First-principles data

interstitial O at the (114)[1-10] symmetric tilt grain boundary in C11b MoSi2, one solute atom per 0.81 nm²
functional: r²SCAN
remark: not checked against measurements
ΔE_seg for the preferred segregation site, vs an interstitial site in bulk MoSi2 (<0 = bound): -2.86 eV

interstitial C at the tetragonal MoSi2(110)/Ti-terminated TiN(111) interface, one solute per 0.71 nm² of interface, lattice-matched at 4:9 surface cells with a 0.1° twist, mismatch strain of 0.9% and 0.6% taken up by TiN
functional: r²SCAN
remark: not checked against measurements; an idealized interface, with no sites tried inside the TiN
ΔE_seg for the preferred segregation site, vs an interstitial site in bulk MoSi2 (<0 = bound): -3.80 eV